| Compound | Space group | System | Theory | Remark | Result |
|---|---|---|---|---|---|
| Nb3W3Mo3Mn2Fe | Imm2 | - | r2SCAN | doubtful | E_f 0.07 eV/atom |
| In2PAs | R3m | +2% biaxial strain in the (0001) plane | r2SCAN | - | E(ε) − E(0) 8.629 meV/atom; ⟨σ∥⟩ (tension positive) 2.474 GPa |